Calculations on a Ti substitutional on Ga in zinc-blende GaAs (charge -1, spin 1, about Td symmetry, nucleus: As with 4 Ga at 2.44 to 2.45 Å, 6.21 Å from the atom with the most spin, mean of 12 alike) with PBEsol on HSE06 geometries yield a ⁷⁵As nuclear quadrupole coupling constant of -7.07 MHz and a N↑ − N↓ in the atom's Voronoi cell of 0.003 electrons. Calculations on c-[CCCH2CH2CCCHCH]* + O* → c-[CCCH2CHCCCHCH]* + OH* on Ir(100) with optB88-vdW//rev-vdW-DF2 (remark: not checked against measurements) yield a reaction energy at infinite separation of the adsorbed species of -0.04 eV. Calculations on an O atom (bonded to 1 In, 1 Ga and 2 Zn at 1.84 to 2.37 Å) in a-InGaZnO (In:Ga:Zn = 2:3:1) (defect-free, quenched sample 6) with r2SCAN (remark: such values missed their lab check; a learned potential made the glass) yield an electric quadrupole coupling constant C_Q of the O-17 nucleus of -2.91 MHz and a quadrupolar asymmetry of 0.67. With HSE06, we obtain for an Os substitutional on Cd in zinc-blende CdTe [F-43m, No. 216] (net spin 1 μB at charge +1 and 2 μB at charge 0) (remark: the spin is unsure; such values missed their lab check) an E_rel (q = +1, from the q = 0 geometry) of 0.26 eV, an electron–phonon coupling strength (Huang–Rhys factor) in charge state +1, from the geometry of charge state 0 of 29, an effective phonon energy at charge +1, +1/0 configuration coordinate of 8 meV, an E_rel (q = 0, from the q = +1 geometry) of 0.26 eV, an electron–phonon coupling strength (Huang–Rhys factor) in charge state 0, from the geometry of charge state +1 of 29 and an effective phonon energy at charge 0, +1/0 configuration coordinate of 8 meV. Calculations on one palladium atom incorporated on the nickel sublattice of NiSi2 at 3.8 Å below the silicon-terminated (111) face with RPBE on rescaled rev-vdW-DF2 geometries (remark: the same calculation in rev-vdW-DF2 missed its lab check on pure metals) yield a substitution energy ΔE_sub (Pd source: solid Pd, Ni sink: bulk ferromagnetic Ni) of 0.61 eV. Calculations on a neutral In atom on Si's site in 2×1-reconstructed, hydrogen-passivated silicon (001) surface under −1.5% epitaxial strain (2.29 nm² cell) with r²SCAN+rVV10 yield a Hirshfeld charge of the In atom (in the sixth atomic layer) of 0.09 e, a Hirshfeld charge of the In atom (in the ninth atomic layer) of 0.09 e and a Hirshfeld charge of the In atom (in the top atomic layer, without that site's H) of 0.22 e. With LDA, we obtain for layered hexagonal (held flat) Al0.75Sc0.25N with Mg on 8.33% of the cation sites and Ti on 8.33% of the cation sites (stress-free, one quasi-random Al28Sc12Ti4Mg4N48 cell) (remark: not checked against measurements) a unit-cell edge length a of 3.408 Å and a lattice constant c of 4.229 Å. With HSE06 (relaxed in HSE06), we obtain for V_O in a-In-Ga-Zn-O (In:Ga:Zn = 3:1:2) (23 sampled sites that can trap electrons, Fermi level at the conduction band minimum) (remark: a learned potential made the glass; not checked against measurements) a fraction of sites for which q = +2 is the stable charge state of 87 % and a fraction of sites for which q = 0 is the stable charge state of 13 %. With rev-vdW-DF2, we obtain for Sn in place of one Ru atom 2.3 Å below the Ru(10-11) surface (remark: this method missed its lab check on pure metals) an E_sub (Sn replacing Ru, solid α-Sn and solid Ru references) of 1.02 eV and a segregation energy ΔE_seg referenced to a like site 4.4 Å beneath the surface (negative values favour this site) of 0.24 eV. Calculations on perovskite SrTiO3 with 4 Pb for Sr in 8 formula units (one quasi-random cell, stress-free, space group P42mc, pseudocubic axes a ≤ b ≤ c, single domain at 0 K and fixed strain) with LDA (remark: the same calculation in r2SCAN+rVV10 missed its lab check; the cell is polar, so this may be a frozen ferroelectric's response; omits the quantum motion that keeps real SrTiO3 non-polar) yield a mean static dielectric constant ε_0 of 195, a zero-frequency relative permittivity along a of 261, a static ε_r along b of 261 and a static ε_r along c of 63.1. With r²SCAN ΔSCF, we obtain for an In atom (neighbours O at 2.01, 2.13, 2.14, 2.18 and 2.53 Å; nearest metal Ga at 3.06 Å; 3.88 Å from the defect) at an O vacancy (charge +2; the missing O was bonded to 2 In and 2 Ga; nearest metals In at 2.0 Å, Ga at 2.3 Å, Ga at 2.4 Å, In at 2.5 Å and In at 3.5 Å) in amorphous indium-gallium oxide (1:2 In:Ga) (remark: not checked against measurements; a learned potential made the glass; without the cell's charged background, about 0.2 eV higher per unit of positive charge) a XPS chemical shift ΔE_b of the In 3d level relative to its mean in the defect-free film of 0.20 eV. Calculations on the band of the Si-H stretch of SiH3 bonded to O (the highest in wavenumber of 3 such; one mode per cell) at the reacting site after the step O-H* + SiH3(NiPr2) → O-SiH3* + HNiPr2 on amorphous InGaZnO4 with 6.9 OH per nm² (1.2 nm² cell) with PBEsol (remark: not checked against measurements; one small patch, and a learned potential made the glass; the product may have lower forms; rough, from few k-points) yield an absolute IR intensity A per cell (E ∥ surface, both directions summed) of 38 km/mol.